Calculated properties

orthorhombic ScPoBr (space group No. 59), neutral bromine vacancy (VBr), 24-atom cell, from the pure elements by HSE06+D3(BJ) (remark: doubtful: it includes the strain energy of another functional's geometry) => defect formation energy 4.10 eV